Calculated properties

TaMo3 (space group P4/nmm), substitutional W on the Ta site, substitution level 1/8
functional: r2SCAN+SOC
average DOS within approximately ±0.4 eV of the Fermi level: 0.455 states/eV per atom

Ir4Ni2Pd3 (space group Immm)
functional: HSEsol
average DOS within approximately ±0.4 eV of the Fermi level: 0.917 states/eV per atom
ΔH_mix relative to Ir4Ni5 (I4/mmm) and Ir4Pd5 (I4/mmm): 32.66 meV/atom

gamma-Ti3O5, substitutional N on the O site (site 1 of 3), substitution level 1/20
functional: HSE06
average DOS within approximately ±0.4 eV of the Fermi level: 0.146 states/eV per atom

V2Mo2Ge3Si5 (space group Amm2), substitutional W on the vanadium site (next to 3 Ge and 7 Si), substitution level 1/6
functional: HSE06
average DOS within approximately ±0.4 eV of the Fermi level: 0.273 states/eV per atom

MnBiO4 (space group Cmmm)
functional: r2SCAN
average DOS within approximately ±0.4 eV of the Fermi level: 0.204 states/eV per atom
spin polarization near E_F: 25.44 %
maximum spin magnetic moment on a single atom: 3.095 μB

OsTlOCl4, sheet
functional: r2SCAN+SOC
average DOS within approximately ±0.4 eV of the Fermi level: 0.442 states/eV per atom

TaSe2 (space group P-6m2), O substituting for Se (site 3 of 4), 12.5% O
functional: HSE06+D3(BJ)
average DOS within approximately ±0.4 eV of the Fermi level: 0.537 states/eV per atom

W4Mo3 (space group C2/m)
functional: AM05
average DOS within approximately ±0.4 eV of the Fermi level: 0.546 states/eV per atom